## CaHfPb₂O₆ (P4mm)
HSE06 results
remark: doubtful: two programs disagree under PBEsol
average Ca-site bond length (12 nearest neighbors): 2.930 angstrom

## CaSbO₃ (C2/m)
PBEsol results
average Ca-site bond length (12 nearest neighbors): 2.902 angstrom